{"compound": "La8N4S3Se3", "space_group": "Pm", "method": "DFT-PBEsol", "electron effective mass [m0]": 0.87}
{"compound": "TeCrO6", "space_group": "Pm", "method": "r2SCAN+rVV10", "electron effective mass [m0]": 0.98}
{"compound": "ordered Sn0.5Si0.5O2", "space_group": "P2", "system": "cell parameters taken from TiSiO4", "method": "DFT-PBE", "electron effective mass [m0]": 0.50}
{"compound": "ScGe2SbTe5", "space_group": "P3m1", "system": "-0.75% biaxial strain in the (0001) plane", "method": "DFT (LDA)", "remark": "doubtful", "electron effective mass [m0]": 0.48}